Simulation summary

[r2SCAN meta-GGA] amorphous In-Ga-Zn oxide (In:Ga:Zn = 2:1:1), Ga atom (bonded to 4 O; to 5 O without the defect; 2.17 Å from the defect) at an O vacancy (charge 0; the missing O was bonded to 2 In, 1 Ga and 1 Zn; nearest metals Ga at 2.2 Å, Zn at 2.2 Å, In at 2.3 Å, In at 2.6 Å and In at 3.0 Å) (remark: such values missed their lab check; a learned potential made the glass; includes a lasting rearrangement of the glass): NQCC C_Q for Ga-71 = 14.5 MHz, EFG asymmetry parameter η = 0.69
[r2SCAN+rVV10] AlN(10-10) with all Al on-top sites singly occupied by OH and all N on-top sites by H, band of the O-H stretch of weakly hydrogen-bonded OH bonded to Al (one mode per cell) at the reacting site after the step O-H* + SiMe3(NMe2) → O-SiMe3* + HNMe2, 0.9 nm² supercell (remark: the product may have lower forms): average bond length for the stretching mode = 0.961 angstrom, Cartesian force constant of the bonded pair projected onto the bond axis = 49.5 eV/Å², H···C hydrogen-bond length = 2.34 angstrom
[r2SCAN meta-GGA] amorphous In-Ga oxide (In:Ga = 3:1), O atom (bonded to 3 In and 1 Ga; 2.71 Å from the defect) at an O vacancy holding two H (charge +2; as one H on metal and a hydroxyl; the missing O was bonded to 4 In; nearest metals In at 2.2 Å, In at 2.2 Å, In at 2.2 Å, In at 2.7 Å and In at 3.8 Å) (remark: such values missed their lab check; a learned potential made the glass): ¹⁷O quadrupole coupling C_Q (eQV_zz/h) = 2.74 MHz, EFG asymmetry parameter η = 0.16
[DD-r2SCAN] rutile GeO2 (space group P42/mnm), Tc on Ge's site, net spin 3 μB at charge 0 and 2 μB at charge -1 (remark: such barriers missed their lab check, and real ones can be far lower): classical thermal barrier for electron capture from the 1D configuration-coordinate model, starting charge state 0 = 0.00 eV, Marcus barrier for conduction-band electron capture by the 0 charge state = 0.00 eV
[r2SCAN meta-GGA] amorphous multicomponent oxide with In, Ga and Zn cations in a mole ratio of 2:1:2, O atom (bonded to 1 In and 3 Zn; 2.86 Å from the defect) at an O vacancy holding one H (charge -1; as H on metal; the missing O was bonded to 1 In, 1 Ga and 1 Zn; nearest metals Ga at 1.8 Å, Zn at 1.9 Å, Zn at 2.5 Å, In at 2.7 Å and Ga at 3.6 Å) (remark: such values missed their lab check; a learned potential made the glass; it may ionize in a larger cell; metals trap two of the electrons, and in HSE06 such forms are almost never as stable as charge +1): ¹⁷O quadrupole coupling C_Q (eQV_zz/h) = -1.52 MHz, EFG asymmetry parameter η = 0.74
[HSE06 hybrid DFT] monoclinic HfO2, scandium incorporated on the hafnium sublattice paired with titanium incorporated on the hafnium sublattice (ScHf–TiHf), charge 0, spin 1/2, about C1 symmetry, nucleus: Ti with 7 O at 1.82 to 2.36 Å, part of the defect, 4.23 Å from the atom with the most spin (remark: transition-metal guests' couplings missed their lab check; a lower, rearranged state exists): ⁴⁷Ti hyperfine matrix eigenvalue with the smallest absolute value = 0.01 MHz, principal titanium-47 hyperfine parameter of intermediate magnitude = 0.03 MHz, principal value of A(⁴⁷Ti) with the largest magnitude = -0.10 MHz, core-polarization contribution to the ⁴⁷Ti isotropic hyperfine coupling = -0.06 MHz
[r2SCAN+rVV10] shorted FeCAP made of (001)-oriented Pca21 Hf0.5Zr0.5O2 and (111)-oriented, titanium-terminated TiN electrodes, 8 cation planes thick, ordered alloy, rock-salt TiN strained to fit the film, abrupt single-domain model, polarization counted from cubic fluorite, with W in place of all the outermost cations and 1 O added for each outermost cation at its top interface, polarized away from the top interface (remark: the same calculation in HSE06 missed its lab check; the film became distorted at an interface): electron Schottky barrier height with polarization pointing away from the interface = 2.20 eV, n-type Schottky barrier with polarisation pointing towards the interface = 0.38 eV, hole SBH at the interface on the tail side of the polarization vector = 2.39 eV, φ_Bp at the interface where P points from the film into the electrode = 4.22 eV
[r2SCAN on r2SCAN+rVV10 geometries] OH-terminated α-cristobalite SiO2(101) bearing 4.9 single Si–OH groups per square nanometer, N atom (in C10H24N3O3W; bonded to C and W; one of 2 alike) of the adsorbed product of the step O-W(NtBu)2(NMe2)* + O3 → O-W(NtBu)2(NMeCH2-OOOH)* (earlier: W(NtBu)2(NMe2)2 binds at O-H and loses NMe2 as HNMe2), areal coverage of 0.61 per square nanometer (remark: the product may have lower forms): Bader atomic charge q(N) in the electronic ground state = -1.21 e, atoms-in-molecules (AIM) charge on N with the core vacancy present and its charge counted = -1.10 e, gain in QTAIM electron population of the adsorbate due to the core hole (exaggerates the charge transfer) = 0.16, spread of initial-state N 1s binding-energy shifts over like sites (maximum minus minimum) = 0.09 eV
[LAK on r2SCAN geometries] a-GaZnO (Ga:Zn = 1:2), O atom (bonded to 1 Ga and 2 Zn; 3.10 Å from the defect) at an O vacancy (charge 0; the missing O was bonded to 1 Ga and 3 Zn; nearest metals Zn at 1.4 Å, Ga at 1.7 Å, Zn at 1.9 Å, Zn at 2.4 Å and Zn at 3.4 Å) (remark: such values missed their lab check; a learned potential made the glass): ¹⁷O quadrupole coupling C_Q (eQV_zz/h) = 4.34 MHz
[RPBE//rev-vdW-DF2] SiFI3(ads) → SiFI2(ads) + I(ads) on Si-terminated Mo5Si3(110) (remark: not checked against measurements): ΔE_r (each adsorbed species calculated separately) = -1.36 eV
[HSE06 on r2SCAN geometries] amorphous In-Ga-Zn oxide (In:Ga:Zn = 3:1:1), Zn atom (bonded to 4 O; 3.52 Å from the defect) at an O vacancy (charge 0; the missing O was bonded to 4 In; nearest metals In at 1.9 Å, In at 2.3 Å, In at 2.6 Å, In at 2.6 Å and In at 2.8 Å) (remark: such values missed their lab check; a learned potential made the glass; it may ionize in a larger cell; the sign means little, as η is near 1): ⁶⁷Zn quadrupolar coupling constant C_Q = 14.3 MHz
[HSE06 hybrid DFT] bixbyite In2O3 (space group Ia-3), Ti on In's site next to a vacancy of In, on the In site with 6 O neighbours at a mean 2.18 Å and the In site with 6 O neighbours at a mean 2.19 Å, net spin 2 μB at charge +2 and 1 μB at charge +1 (remark: the same atoms are lower as another defect; from an extrapolated curve; such values missed their lab check): E(q = +2, R_eq of q = +1) − E(q = +2, R_eq of q = +2) = 0.89 eV, dimensionless Huang–Rhys coupling constant S for the defect relaxing in charge state +2 from its charge +1 geometry = 28
[ωB97M-V/SMD//B3LYP-D4] acidic Sn–O hydrolysis (cluster: Sn(OH)-OSnOH, model for: SnO, etchant: aq. H3O⁺), 3 additional explicit water molecules, 1 M etchant, hydrolysis (remark: this method missed its lab check; includes the metal's uptake of water; the metal may hold too few waters; forms with a further bridge, which can be much lower, were left out): E_el(reactant complex) − E_el(separated reactants) = -183.1 kJ/mol, electronic energy of the post-reactive complex measured from the reactants at infinite separation = -162.8 kJ/mol
[RPBE on rescaled r2SCAN geometries] zirconium boride ZrB2 (space group P6/mmm), fluorine in an interstitial position (F_i), HF/H2 atmosphere at 1 bar per gas, in the absence of compound formation (remark: not checked against measurements): log10 of the fluorine solubility (atoms per host atom) at 100 °C = -85.1, log10 of the fluorine solubility (atoms per host atom) at 400 °C = -49.5, log10 of the fluorine solubility (atoms per host atom) at 800 °C = -32.9
[HSE06 on r2SCAN geometries] a-InZnO (In:Zn = 1:2), H atom (neighbours Zn at 1.65 Å (which has 4 O), Zn at 1.67 Å (3 O); nearest O at 2.67 and 2.73 Å) at an O vacancy holding one H (charge -1; as H on metal; the missing O was bonded to 4 Zn; nearest metals Zn at 1.7 Å, Zn at 1.8 Å, Zn at 2.3 Å, Zn at 3.2 Å and Zn at 3.4 Å) (remark: such values missed their lab check, which had only other elements; a learned potential made the glass; it may ionize in a larger cell; metals trap two of the electrons, and in HSE06 such forms are almost never as stable as charge +1; includes a lasting rearrangement of the glass): ²H quadrupolar coupling constant (C_Q) = 0.087 MHz, EFG asymmetry parameter η = 0.08
[ωB97M-V//r2SCAN+rVV10] GaN(0001), with three Cl for every four top Ga atoms, reaction GaH* + Cl* + H2(g) → GaH2* + HCl(g) at a top Ga atom (originally bonded to 3 N and 2 Cl), 1.05 nm² cell (remark: not checked against measurements; a state may be metastable; the polar slab has an unscreened field): reaction energy of the ligand's uptake = 4.21 eV
[HSE06 ΔSCF on r2SCAN+rVV10 geometries] bare Ge(100), with buckled dimers (p(2×2)), Cl atom (in AlCl2; bonded to Al; one of 2 alike) of the adsorbed product of the step AlCl3 → AlCl2* + Cl*, coverage 0.78 per nm² (remark: its lab check passed, but had no case like this; the product may have lower forms): E_B(Cl 2p3/2) (adsorbate-free surface E_vac = 0, calibrated to one experimental line) = 203.08 eV
[HISS] C on N's site with added H near the interface of Si3N4 on the polar faces of GaN, d = 6.0 Å into GaN, interface 2: N-polar GaN(000-1)/Si3N4 (remark: one site in one model; shallow levels aren't counted): defect charge q stable over the whole GaN bandgap = 0.00 e
[r2SCAN meta-GGA] a-InGaO (In:Ga = 2:1), Ga atom (bonded to 5 O; 3.68 Å from the defect) at an O vacancy holding two H (charge 0; as two H on metals; the missing O was bonded to 2 In and 2 Ga; nearest metals Ga at 2.0 Å, Ga at 2.0 Å, In at 2.6 Å, In at 2.6 Å and Ga at 3.5 Å) (remark: such values missed their lab check; a learned potential made the glass): NQCC C_Q for Ga-71 = 26.0 MHz, EFG asymmetry parameter η = 0.53
[ωB97M-V/SMD//B3LYP-D4 with 12 explicit outer waters] [Ce(C6H5O7)(H2O)5]⁺ cation in water, dodecahedral, singlet, ligand bound by 1 alcohol O and 2 carboxyl O, protonated at carboxyl O; ligand, in any protonation state: citrate: total charge on the outer waters from IAO population analysis = 0.39 e
[r2SCAN with HSE06 band edges + a polaron self-interaction correction] gallium aluminum phosphide GaAl3P4 (space group P-43m), germanium incorporated on the phosphorus sublattice (GeP), ordered alloy (remark: may be too deep; a charge may not be stable; this method missed its lab check): acceptor ionization energy (-/0) = 0.82 eV, acceptor level (-/0) below E_c = 1.48 eV
[r2SCAN meta-GGA] amorphous Ga2O3 (a-Ga2O3), O atom (bonded to 3 Ga at 1.85 to 1.94 Å), quenched structure 6, no defects (remark: such values missed their lab check; a learned potential made the glass): ¹⁷O quadrupole coupling C_Q (eQV_zz/h) = 4.33 MHz, EFG asymmetry parameter η = 0.63
[r2SCAN+rVV10//rev-vdW-DF2] adsorbed Hf(HBr)N on Hf/N-terminated HfN(100) (remark: the same calculation in rev-vdW-DF2 missed its lab check): energy of formation from Hf(s), HBr(g), NH3(g) and H2(g) = -0.19 eV
[optB88-vdW//rev-vdW-DF2] decomposition of surface-bound CH3OH to surface-bound CH3O and H on Ir(111) with 7.8 coadsorbed CO per nm², 1.03 nm² surface supercell (remark: the same calculation in rev-vdW-DF2 missed its lab check on clean surfaces' barriers; the layer rearranges into a higher form than its reference, and a lower one may exist): E_a from the adsorbed reactant = 0.81 eV, reverse activation barrier from the separately adsorbed products = 0.60 eV, TS energy vs. gas-phase reactant = 0.35 eV, ΔE_TS relative to the clean surface (gas-phase reference for both) = 0.34 eV
[ωB97X-D3(BJ)] the transition state of the gas-phase protolysis GaF3 + PH3 → Ga(PH2)F2 + HF, singlet path: imaginary frequency magnitude = 1088 cm^-1, Hirshfeld partial charge summed over the first reactant's atoms = -0.25 e
[B3LYP-D4/C-PCM with no outer waters] aqueous [La(C4H5O6)(H2O)7]²⁺, square antiprismatic, singlet, ligand bound by 1 carboxyl O, protonated at alcohol O ×2 and carboxyl O; ligand, in any protonation state: L-tartrate: bond distance d(O–H) for the H with the most positive atomic charge = 0.970 angstrom, zero-point vibrational energy = 717.9 kJ/mol, La coordination number = 8
[r2SCAN ΔSCF on r2SCAN+rVV10 geometries] clean Co(0001) surface, O atom (in C5MoO5; bonded to C; one of 3 alike) of the adsorbed product of the step Mo(CO)6 → Mo(CO)5* + CO*, areal coverage of 1.19 per square nanometer (remark: not checked against measurements; the product may have lower forms): O 1s XPS chemical shift (work function of the adsorbate-free surface added) from O bound to C in gas-phase molybdenum hexacarbonyl = -2.40 eV, initial-state part of the O 1s shift (relative to O bonded to C in gaseous hexacarbonylmolybdenum, after adding the adsorbate-free surface's work function) = -0.16 eV, final-state (screening) part of the O 1s shift (relative to O bonded to C in gaseous hexacarbonylmolybdenum, after adding the adsorbate-free surface's work function) = -2.24 eV
[harmonic transition-state theory on RPBE//rev-vdW-DF2] Al(CH3CH(CH2)CH3)(CH2CHCH2)(ad) dissociation to Al(CH3CH(CH2)CH3)(ad) + CH2CHCH2(ad) over NiAl(100) with Al termination: base-10 logarithm of the forward reaction rate constant in s⁻¹ at 200 °C = 8.2, base-10 logarithm of the forward reaction rate constant in s⁻¹ at 300 °C = 9.1, base-10 logarithm of the forward reaction rate constant in s⁻¹ at 400 °C = 9.7, log10(k_rev/s⁻¹) at 300 °C, per site at unit coverages = 0.6
[G0W0@ωB97X-D3(BJ)//ωB97X-D3(BJ)] gaseous GaMeEt, name: ethyl(methyl)gallium (remark: not checked against measurements): E_B of occupied level 13 (numbered from the HOMO, degenerate levels grouped) = 23.9 eV, E_B of occupied level 14 (numbered from the HOMO, degenerate levels grouped) = 25.6 eV
[HSE06 + one-dimensional multiphonon theory] wurtzite ZnO (space group P63mc), P on O's site, net spin 1 μB at charge +2 and 0 μB at charge +1 (remark: one charge is never the lowest (negative U); from an extrapolated curve; depends on where the coupling is taken; such values missed their lab check badly, and real capture can be far faster): hole-capture cross section of the +1 charge state at 300 K, direct multiphonon process = 9.1e-19 cm², hole-capture cross section of the +1 charge state at 150 K, direct multiphonon process = 1e-19 cm², hole-capture cross section of the +1 charge state at 450 K, direct multiphonon process = 2.5e-18 cm², direct multiphonon hole capture coefficient at 300 K for the defect in charge state +1 = 8.1e-12 cm³/s, activation energy of the hole capture cross section near 300 K for charge state +1 = 0.07 eV
[r2SCAN meta-GGA] alpha-Al2O3 (space group R-3c), Tc on Al's site, in its lowest form at each charge (remark: not checked against measurements): trace of the relaxation volume tensor for q = -1, E_F at the VBM = 9.6 Å3, V_rel (q = -1, E_F = CBM) = 1.6 Å3
[r2SCAN+rVV10//rev-vdW-DF2] reaction Cu(P(CH3)3)(acac)* → Cu(acac)* + P(CH3)3* on Al/Cu-terminated η2-CuAl(001) (axes b < c < a), acac: acetylacetonate (remark: the same calculation in rev-vdW-DF2 missed its lab check): E_a from the adsorbed reactant = 0.80 eV, TS energy vs. gas-phase reactant = -2.80 eV